RPA@r2SCAN run on tetragonal B₂AsP in P4̄m2 finished: E_mix (ref. BP and BAs, both F4̄3m) = 19.50 meV per atom